formula & symmetry & system & theory & remark & result \\
\hline
step with initial state CN* and final state C* + N* on Mo (111) & - & - & rev-vdW-DF2 & this method missed its lab check & forward barrier E$_{a}$,fwd, referenced to the adsorbed reactant 0.78 eV \\
amorphous phase of In-Ga-Zn-O with 3:2:1 cation stoichiometry & - & Zn atom (neighbours O at 1.93, 1.96 and 2.05 Å; nearest metal Ga at 2.48 Å; 2.25 Å from the defect) at an O vacancy (charge +1; the missing O was bonded to 1 In, 1 Ga and 2 Zn; nearest metals Ga at 1.9 Å, Zn at 2.2 Å, Zn at 2.2 Å, In at 2.4 Å and In at 3.5 Å) & LAK on r2SCAN geometries & not checked against measurements; a learned potential made the glass; it may ionize in a larger cell; the isotropic part lacks core polarization; this form is never the stable one in HSE06 & isotropic value of the ⁶⁷Zn hyperfine A tensor 325 MHz; principal value of A(⁶⁷Zn) with the smallest magnitude 310 MHz; ⁶⁷Zn hyperfine tensor eigenvalue of second-largest magnitude 313 MHz; ⁶⁷Zn HFC tensor principal value of greatest magnitude 353 MHz \\
amorphous SiO2 with 4.1 OH per nm² & - & Cl atom (in ClH2OSi; bonded to Si; accepting an H bond from O) of the adsorbed product of the step O-SiHCl2* + H2O → O-SiHCl(OH)* + HCl (earlier: SiHCl3 binds at O-H and loses Cl as HCl), coverage 0.69 per nm² & r2SCAN on r2SCAN+rVV10 geometries & one small patch, and a learned potential made the glass; the surface is metastable, as it has a lower form; the product may have lower forms & Bader atomic charge q(Cl) in the electronic ground state -0.75 e; final-state Bader charge of Cl, including the core-hole charge 0.04 e; gain in QTAIM electron population of the adsorbate due to the core hole (exaggerates the charge transfer) 0.11 \\
Cl + Cr system (two neutral atoms in free space) & - & lowest electronic state found & scalar-relativistic r2SCAN & - & excitation energy from the lowest to the next electron configuration found at 0.25 Å 0.39 eV; excitation energy from the lowest to the next electron configuration found at 0.3 Å 0.90 eV; excitation energy from the lowest to the next electron configuration found at 0.35 Å 0.22 eV; excitation energy from the lowest to the next electron configuration found at 0.7 Å 0.22 eV; excitation energy from the lowest to the next electron configuration found at 0.8 Å 0.46 eV; excitation energy from the lowest to the next electron configuration found at 0.9 Å 0.44 eV \\
bond scission of adsorbed AlHCl that gives AlCl* and H* on copper (111) & - & - & r2SCAN+rVV10//rev-vdW-DF2 & the same calculation in rev-vdW-DF2 missed its lab check & forward barrier E$_{a}$,fwd, referenced to the adsorbed reactant 0.05 eV \\
H/Si$_{0.5}$Ge$_{0.5}$(100)-(2×1) with two H per dimer, one on each atom & - & C atom (in C5H9O2; bonded to 3 H and C; one of 2 alike) of reacted acetylacetone (enol) (turned into C5H9O2 (with H from the slab, on Si)), coverage 0.82 per nm² & r2SCAN ΔSCF on r2SCAN+rVV10 geometries & not checked against measurements; one random arrangement of the alloy; other products may be lower & shift in carbon 1s binding energy from that of carbon bonded to 3 H and one C and lying 1.49 Å from its heavy neighbour in gaseous acetylacetone (Hacac) -1.98 eV; initial-state part of the C 1s shift (relative to C bonded to 3 H and C in gaseous Hacac, 1.49 Å from its heavy neighbour) -0.42 eV; final-state (screening) part of the C 1s shift (relative to C bonded to 3 H and C in gaseous Hacac, 1.49 Å from its heavy neighbour) -1.56 eV \\
N on O's site in amorphous InGaZnO4 of low density (5.53 g/cm³) & - & at an O site originally bonded to Zn at 1.82 Å, Ga at 1.90 Å, In at 2.21 Å, In at 2.49 Å & HSE06 (relaxed in HSE06) & a learned potential made the glass; not checked against measurements, and a related check on crystals missed; one site in one model & defect correlation energy U_eff 0.56 eV \\
gaseous Hf(NMe2)(OMe) & - & name: (dimethylamido)(methoxo)hafnium & PBE0-D3(BJ)//ωB97X-D3(BJ) & not checked against measurements; more diffuse functions might bind the anion more & electron affinity (adiabatic) 0.19 eV; VDE of the anion 0.37 eV \\
gas-phase dissociative ionization e⁻ + GaH3(NMe3) → GaH2(NMe3)⁺ + H + 2 e⁻ & - & - & r2SCAN-D4//ωB97X-D3(BJ) & not checked against measurements & reaction threshold energy from thermochemistry at 0 K 8.89 eV \\
tetragonal PdGa$_{5}$ & I4/mcm, tetragonal & r2SCAN structure & r2SCAN + spin-orbit coupling & - & (ρ₀λ)_a, constant mean free path 29.8 ×10⁻¹⁶ Ω m²; (ρ₀λ)_c, constant mean free path 10.9 ×10⁻¹⁶ Ω m²; ρ$_{0λ}$ from the directionally averaged conductivity in the constant-mean-free-path approximation 18.9 ×10⁻¹⁶ Ω m² \\
HF on fluorinated m-ZrO$_{2}$($\bar{1}$11), surface F density 18.0 × 10¹⁴ cm⁻² & - & coverage 0.75 per nm², intact & r2SCAN+rVV10 & the surface is metastable, as it has a lower form & shortest F-Zr bond length between adsorbate and surface 2.28 angstrom; shortest H···acceptor distance in an F-H···F hydrogen bond from the adsorbate 1.36 angstrom; largest-magnitude change in F-H bond length on adsorption (signed) 0.074 angstrom \\
gaseous NiCl(OH) & - & name: chloro(hydroxo)nickel & PBE0-D3(BJ)//ωB97X-D3(BJ) & not checked against measurements & ionization energy without geometry relaxation 10.63 eV; IP_ad 10.60 eV; vertical electron affinity EA_v 1.94 eV; electron affinity (adiabatic) 2.14 eV; VDE of the anion 2.35 eV \\